Calculated properties

1. wurtzite GaN with Gd on 8.33% of the cation sites, (0001) film at +2% biaxial strain, one quasi-random Ga44Gd4N48 cell: DFT-LDA (remark: not checked against measurements) electromechanical coupling factor kt² 5.6 %
2. wurtzite GaN containing 33.3 at.% yttrium relative to total cations, film orientation (0001), +3% biaxial strain, Ga32Y16N48 simulation cell, one quasi-random structure: DFT-LDA (remark: not checked against measurements) electromechanical coupling factor kt² 15.7 %
3. wurtzite-type AlN with boron substituted on 8.33% and lanthanum on 8.33% of the cation sites, fully relaxed, single Al40B4La4N48 SQS: DFT-LDA (remark: the same calculation in r2SCAN+rVV10 missed its lab check) electromechanical coupling factor kt² 8.8 %
4. wurtzite-type Zn0.67Mg0.33O containing Y at 8.33% of cation sites and charge-balancing cation vacancies at 4.17% of cation sites, fully relaxed, single Zn26Mg16Y4O48 SQS: DFT-LDA (remark: not checked against measurements) electromechanical coupling factor kt² 14.8 %
5. wurtzite-type AlN with zinc substituted on 8.33% and hafnium on 8.33% of the cation sites, film orientation (0001), -2% biaxial strain, Al40Zn4Hf4N48 simulation cell, one quasi-random structure: DFT-LDA (remark: the same calculation in r2SCAN+rVV10 missed its lab check) electromechanical coupling factor kt² 6.2 %
6. wurtzite Al0.67Sc0.33N with Ge on 6.25% of the cation sites and compensating vacancies on 2.08% of the cation sites, stress-free, one quasi-random Al28Sc16Ge3N48 cell: r2SCAN meta-GGA (remark: the same calculation in r2SCAN+rVV10 missed its lab check) electromechanical coupling factor kt² 19.7 %
7. wurtzite GaN with Sc on 50% of the cation sites, (0001) film at -2% biaxial strain, one quasi-random Ga24Sc24N48 cell: DFT-LDA (remark: not checked against measurements) electromechanical coupling factor kt² 14.3 %
8. wurtzite Al0.67Sc0.33N containing 2.08 at.% lanthanum relative to total cations, fully relaxed, single Al31Sc16LaN48 SQS: r2SCAN meta-GGA (remark: the same calculation in r2SCAN+rVV10 missed its lab check) electromechanical coupling factor kt² 19.2 %
9. wurtzite-type GaN with lithium substituted on 2.08% and hafnium on 4.17% of the cation sites, fully relaxed, single Ga45Hf2LiN48 SQS: r²SCAN+rVV10 (remark: not checked against measurements) electromechanical coupling factor kt² 2.4 %
10. wurtzite AlN with Y on 33.3% of the cation sites, (0001) film at +1% biaxial strain, one quasi-random Al32Y16N48 cell: r²SCAN+rVV10 (remark: this method missed its lab check) electromechanical coupling factor kt² 15.5 %
11. wurtzite Ga0.75Sc0.25N containing 33.3 at.% aluminum relative to total cations, fully relaxed, single Ga20Al16Sc12N48 SQS: r²SCAN+rVV10 (remark: not checked against measurements) electromechanical coupling factor kt² 10.5 %
12. wurtzite-type AlN containing Zr at 6.25% of cation sites and charge-balancing cation vacancies at 2.08% of cation sites, film orientation (0001), -2% biaxial strain, Al44Zr3N48 simulation cell, one quasi-random structure: DFT-LDA (remark: the same calculation in r2SCAN+rVV10 missed its lab check) electromechanical coupling factor kt² 11.3 %